First-principles data

- Si dangling bond (backed by two Si and one Ge) with added F near the interface of HfO2/SiO2 on Si0.5Ge0.5(001) strained to Si, 0.6 Å into the Si0.5Ge0.5 from interface 1, the upper (001) face of Si0.5Ge0.5 against SiO2: DFT-HSE06 (remark: one site in one model; the site was built around H, so may be tight; a lower structure may be missing; not checked against measurements) binding energy (positive if bound) relative to interstitial F 6.6 Å into the Si0.5Ge0.5 (Fermi level at the VBM of Si0.5Ge0.5) 2.79 eV, binding energy (positive if bound) relative to interstitial F 6.6 Å into the Si0.5Ge0.5 (Fermi level at mid-gap of Si0.5Ge0.5) 3.03 eV, binding energy (positive if bound) relative to interstitial F 6.6 Å into the Si0.5Ge0.5 (Fermi level at the CBM of Si0.5Ge0.5) 2.30 eV